Computed values

PBE+D3(BJ) predicts that AlAsGaSb (R3m) has a harmonic mean of the directional hole effective masses of 0.111 m₀, an isotropic shear modulus μ (Hill approximation) of 33.93 GPa, a Young's modulus E in the Hill approximation of 85.57 GPa, an elastic constant C11 of 110.3 GPa and an elastic constant C12 of 41.10 GPa.